Computed values

bare p(2x2) Si(100) slab with buckled Si–Si dimers, band of the umbrella of CH3 bonded to C (mixed with the wag of CH2 bonded to C and N; 5 modes per cell) at the reacting site after the step Hf(NEtMe)4 → Hf(NEtMe)3* + NEtMe*, cell area 1.2 nm² by PBEsol (remark: not checked against measurements; the product may have lower forms) => IIR per cell (E ⊥ surface) 14 km/mol
a-SiO₂ with 4.1 surface OH sites per nm², band of the O-H stretch of hydrogen-bonded OH bonded to Si (the lower in wavenumber of 2 such; one mode per cell) at the reacting site after the step O-H* + O-Hf(C5H5)(NMe2)2* → (O)2Hf(C5H5)(NMe2)* + HNMe2 (earlier: HfCp(NMe2)3 binds at O-H and loses NMe2 as HNMe2), cell area 1.5 nm² by r2SCAN+rVV10 (remark: not checked against measurements; one small patch, and a learned potential made the glass; the product may have lower forms) => IIR per cell (E ⊥ surface) 350 km/mol
bare β-Si3N4(0001), band of the C-H stretch of CH2 bonded to C and N (the 2nd highest in wavenumber of 3 such; 3 modes per cell) at the reacting site after the step Hf(NEtMe)4 → Hf(NEtMe)3* + NEtMe*, 1.5 nm² cell by rev-vdW-DF2 (remark: not checked against measurements; the product may have lower forms) => IIR per cell (E ⊥ surface) 23 km/mol